Simulation summary

GeIrSe (P21), Ir vacancy, site 2a at 0.28 0.64 0.04, in the growth that favours it most by r²SCAN with HSE06 band edges => formation energy with Fermi level at valence band top (charge -1) 3.87 eV, formation energy with Fermi level at valence band top (charge -2) 5.28 eV, formation energy with Fermi level at valence band top (charge -3) 6.83 eV
Ba7Ir6O19 (C2/m) by r2SCAN => energy above hull 1 meV/atom, cohesive energy 5.37 eV/atom, density 8.65 g/cm³, formation energy with spin-orbit coupling -1.919 eV/atom
Na1 O12 P3 Sn2 (R3̄c) by r²SCAN with HSE06 band edges (remark: only lower bounds) => p type limit above valence band 1.36 eV, n type limit below conduction band 0.73 eV
Al1 N1, Ruᵢ diffusion, q = +2 by r2SCAN => migration barrier (within the (0 0 1) plane) 3.28 eV, upper bound on the migration barrier (in all three dimensions) 3.80 eV
As4 Be1 Sn2 Zn1 (I4̄), As-site O (O_As) by r²SCAN with HSE06 band edges (remark: further charges may be stable) => zero phonon line (electron capture at charge +1) 0.82 eV, relaxation energy (electron capture at charge +1) 0.43 eV, mean phonon energy (electron capture at charge +1) 20 meV, classical barrier to nonradiative capture (electron capture at charge +1) 0.09 eV, emission peak if radiative (electron capture at charge +1) 0.39 eV, emission width at 300 K (electron capture at charge +1) 0.36 eV
Ni1 Ru1 Sc1 (Imma), (101) face, a half-occupied layer of Ni termination above Sc by r2SCAN => outer atoms move out from slab middle (Ni) -0.11 Å
Mg2 Sb2 Sr1 (P3̄m1), Sb-site O (O_Sb), growth conditions giving the lowest defect formation energy by r²SCAN+rVV10 with HSE06 band edges => formation energy with Fermi level in mid gap 2.58 eV
L12 TiPt₃ (Pm3̄m), Pd at infinite dilution by r2SCAN (remark: it replaces Ti; with a chemical potential of -3.2 eV for the replaced atom) => heat of solution from its element -0.74 eV